Simulation summary

| formula | symmetry | functional | theoretical minimum vertical band gap in the presence of SOC [eV] |
|---|---|---|---|
| Ac(OH)2I | P21/m | r2SCAN+rVV10 | 3.88 |